When hexagonal Sc2SbBi (P63/mmc, No. 194) (1.5 GPa) is calculated with hybrid DFT (HSE06), the average volume per atom is 26 A^3/atom.
We ran hybrid DFT (HSE06) on orthorhombic Al2TaNbO8 (Immm, No. 71) and found that its calculated min. direct gap is 3.246 eV.
We ran DSH on tetragonal NaMg2AlS4 (I-42m, No. 121) and found that its calculated min. direct gap is 5.560 eV.
When rhombohedral CaLaAsSe (R3m, No. 160) is calculated with r2SCAN+D3(BJ), the electron band mass is 0.35 m_e.
When cubic BaMoO3 is calculated with DFT (r2SCAN), the DOS near E_F (about ±0.4 eV) is 0.401 states/eV per atom.
We ran r2SCAN+rVV10 on trigonal Sn2Sc2Te5 (P-3m1, No. 164) and found that its wavenumber of the lowest-lying optical phonon at the Brillouin zone centre (negative if imaginary) is 34.04 cm⁻¹.
We ran DFT (PBEsol) on rhombohedral ScTiP2 (R-3m, No. 166) (5 GPa) (remark: without LO-TO splitting) and found that its maximum zone-center phonon frequency (no LO-TO splitting) is 404 cm⁻¹.
When Ba4O3 (P-43m) (+3.6% biaxial strain in the (111) plane) is calculated with mBEEF, the ΔE vs. the undeformed cell is 11.75 meV/atom and the mean in-plane stress σ_∥ (positive = tensile) is 1.707 GPa.